We ran OFR2 on Ga2Nb2Ti (space group No. 127) and found that its mean density of states in a window of roughly ±0.4 eV centred on E_F is 0.768 states/eV per atom.
We ran r2SCAN on CoMnVSi (space group No. 216) (remark: doubtful) and found that its mean density of states in a window of roughly ±0.4 eV centred on E_F is 0.479 states/eV per atom, its spin polarisation in the vicinity of the Fermi level is 95.78 % and its maximum local spin moment is 1.036 μB.
When ordered In0.5Ga0.5AlO3 (space group No. 15) is calculated with LDA, the CBM effective mass is 0.32 m₀.
When Mg2NiO4 (space group Cmmm) is calculated with HSE06, the computed E_g is 2.82 eV.